DFT results

When CuMn5O12 [C2/m] is calculated with r²SCAN+U+rVV10 shifted to the HSE06 gap, the refractive index at 589 nm (perpendicular to the ab plane) is 2.47, the refractive index at 589 nm (along b) is 3.20 and the refractive index at 589 nm (along a) is 3.31.
We ran r²SCAN+rVV10 shifted to the HSE06 gap on SbSBr [Pnma, No. 62] and found that its refractive index at 589 nm (along a) is 2.82, its refractive index at 589 nm (along b) is 3.40 and its refractive index at 589 nm (along c) is 3.20.
We ran r²SCAN shifted to the HSE06 gap on MnCaPH [P4/nmm, No. 129] and found that its refractive index at 589 nm (across c) is 3.66 and its refractive index at 589 nm (along c) is 3.18.
When FeHg₂KCl₈ [P-1, No. 2] is calculated with r²SCAN+U+rVV10 shifted to the HSE06 gap, the refractive index at 589 nm (at 22° from b) is 1.95, the refractive index at 589 nm (at 29° from a) is 2.02 and the refractive index at 589 nm (at 29° from c) is 2.12.